{"formula": "bare m-HfO2(001) surface", "case": "F atom (in F5W; bonded to W, and to Hf of the surface; F-W 1.93 Å, F-surface Hf 2.39 Å) of reacted WF6 (split into F5OW (with O from the slab, on Hf) and F (on Hf)), surface coverage 0.95 nm⁻²", "xc": "HSE06 ΔSCF on r2SCAN+rVV10 geometries", "remark": "not checked against measurements; the surface is metastable, as it has a lower form; other products may be lower", "ΔBE(F 1s) vs. F bonded to W in WF6(g) [eV]": -1.05}
{"formula": "Y,Ta-codoped polar orthorhombic HfO2 (Pca2₁) with 12.5% Y and 12.5% Ta on the cation sites", "case": "zero stress, single Hf24Y4Ta4O64 SQS cell, homogeneous polarization switching with polar and spacer layers interchanged", "xc": "HSE06 on r2SCAN+rVV10 geometries", "remark": "another path to the same state is lower", "calculated energy band gap (at the transition state) [eV]": 5.76}